| Formula | Space group | Case | Functional | Remark | Result |
|---|---|---|---|---|---|
| CrSrBaO4(010) | P21/m | 8.7 Å thick film | r²SCAN+rVV10 | doubtful: it includes the strain energy of another functional's geometry | γ_surf 0.73 J/m^2 |
| pyrite-type SiN2 | - | Ge dopant on a Si site, 1 in every 8 substituted | HSE06 hybrid DFT | - | calculated widest band gap in the vicinity of the Fermi level 5.977 eV; calculated ε(lowest unoccupied) − ε(highest occupied) 5.977 eV |
| ordered In0.5Ga0.5S | Cm | nanosheet, 1-layer-thick film | HSE06+D3 | - | calculated energy band gap 2.74 eV |
| InZnAg5 | P4/mmm | neutral native In interstitial, 28-site supercell | r2SCAN meta-GGA | - | DOS within ~0.4 eV of E_F 0.282 states/eV per atom |
| Hf3Y2La2 | Amm2 | - | MS0 | - | formation enthalpy 0.17 eV per atom |
| VTiO3 | P21/m | - | HSE06 hybrid DFT | - | magnetization M 0.10 Bohr magnetons per atom |
| Cu8Ni(001) | I4/mmm | 5.3 Å thick film | AM05 | doubtful | DOS within ~0.2 eV of E_F 0.418 states/eV per atom |
| In4Ag3CuTe8 | Cm | - | SevenNet-0 (machine-learned potential) | - | formation enthalpy -0.26 eV per atom |